Computed values

crystal, case, functional, remark, C_Q(⁶⁷Zn) [MHz]
InGaZnO4 (amorphous), "Zn atom (bonded to 4 O; 3.88 Å from the defect) at interstitial H (charge -1; as H on metal; nearest metals Zn at 1.7 Å, Ga at 1.8 Å, Zn at 2.7 Å, Ga at 2.9 Å and Zn at 3.0 Å)", HSE06 on r²SCAN geometries, such values missed their lab check; a learned potential made the glass; usually not the lowest form at this charge, 41.3